## GaAs/In0.4375Al0.5Ga0.0625As0.6875P0.3125 on GaAs(001)
HSE06 + SOC results
conduction-band edge of In0.4375Al0.5Ga0.0625As0.6875P0.3125 above that of GaAs: 0.237 eV
valence-band edge of GaAs above that of In0.4375Al0.5Ga0.0625As0.6875P0.3125: 0.299 eV
calculated band gap E_g of GaAs: 1.30 eV
calculated band gap E_g of In0.4375Al0.5Ga0.0625As0.6875P0.3125: 1.84 eV

## PtSeTe on ZrNCl
r2SCAN+rVV10 with HSE06 band edges results
remark: this method failed a lab check: barrier for holes
valence-band edge of ZrNCl above that of PtSeTe: -2.61 eV

## bilayer Hf2PTe2
r2SCAN+rVV10 results
normal traction–separation stiffness: 49.9 GPa/nm
interlayer shear stiffness: 17.3 GPa/nm
interlayer gap between outermost atomic planes: 3.35 Å

## Mg3P2(110) (Ia-3) contacted by Au(110) (Fm-3m)
r2SCAN+rVV10 with HSE06 band edges results
remark: this method failed a lab check: a barrier's change between two metals on one substrate
φ_Bn: 0.791 eV
φ_Bp: 1.44 eV

## NiAl(110) (Pm-3m) on top of W(110) (Im-3m)
r2SCAN+rVV10 results
ideal work of separation (W_sep): 4.42 J/m2
minimum interfacial distance: 2.59 Å
work function difference (NiAl minus W): -0.214 eV

## Fe3Rh2Ga3 in R3m
r2SCAN meta-GGA results
r2SCAN-calculated adhesion work W_adh at the interface with MgO(001): 0.47 J/m2
r2SCAN ratio of work of adhesion on MgO(001) to work of cohesion: 0.16

## HfO2/La3Ti interface
r2SCAN meta-GGA results
remark: a learned potential made the glass
Φ_m of the separated electrode: 2.74 eV

## FeSe2(101) (Pnnm) on top of BaTiO3(110) (P4mm)
r2SCAN+rVV10 results
ideal work of separation (W_sep): 0.840 J/m2
minimum interfacial distance: 1.95 Å
interface dipole potential step ΔV: 1.09 eV

## I41/amd TiO2(112) on P4/nmm Bi2OS2(001)
r2SCAN+rVV10 results
ideal work of separation (W_sep): 0.515 J/m2
minimum interfacial distance: 2.40 Å
interface dipole potential step ΔV: 1.06 eV

## CaCd2P2(0001) (P-3m1) contacted by Au(111) (Fm-3m)
r2SCAN+rVV10 with HSE06 band edges results
remark: this method failed a lab check: a barrier's change between two metals on one substrate
φ_Bn: 1.18 eV
φ_Bp: 0.438 eV

## ZrSi–SiGe(100) interface
r2SCAN with HSE06 band edges results
φ_Bn: 0.498 eV
φ_Bp: 0.537 eV

## Ca(OH)2/GeS vdW heterojunction
r2SCAN+rVV10 results
binding energy per unit area: 14.9 meV/Å²
vertical distance between the layers: 2.27 Å
potential step due to the interface dipole: -0.289 eV

## MnNi2(031) surface in Immm, orthorhombic
r2SCAN meta-GGA results
work function φ: 4.79 eV

## Pb–InAlAs2(001) interface
r2SCAN with HSE06 band edges results
remark: this method failed a lab check: a barrier's change between two contacts on one III–V crystal; this method failed a lab check: a barrier's change between two nitrides or other such compounds on Si or Ge
φ_Bn: 0.695 eV
φ_Bp: 0.665 eV

## Co(0001) (P63/mmc) on top of PrOI(001) (P4/nmm), lattice match 2
r2SCAN+rVV10 results
minimum interfacial distance: 2.76 Å
interface dipole potential step ΔV: 1.44 eV

## As2O5(110) (P212121) on top of SiO2(101) (I-42d)
r2SCAN+rVV10 results
minimum interfacial distance: 1.63 Å